Computed values

compound	system	theory	remark	result
thermal ALD of Ru on Ru(0001) from RuOF4, then NH3, then H2	doses: 10 Pa for 2 s then 100 Pa for 10 s then 100 Pa for 10 s, with 5 s purges	a mean-field microkinetic model on rev-vdW-DF2 (worse than guessing on published processes)	this model missed its lab check; depends on steps whose barriers are unknown; the precursor may go on decomposing, so the real window may end far lower; the film may be impure; by-products leave only because the model's crowding weakens their binding	lowest temperature of the ALD window (scanned from 50 to 400 °C) 350 °C; highest temperature of the ALD window (scanned from 50 to 400 °C) 400 °C
thermal ALD of Rh on Rh(211) from Rh(CH2CHCH2)(CO)2, then H2O	doses: 10 Pa for 2 s then 100 Pa for 10 s, with 5 s purges	a mean-field microkinetic model on optB88-vdW//rev-vdW-DF2 (worse than guessing on published processes)	this model missed its lab check; every site acts as a step edge in the model; the precursor already loosens a ligand as it lands; the model has no sink for the precursor's carbon, so any that stays limits growth	lowest temperature of the ALD window (scanned from 50 to 400 °C) 225 °C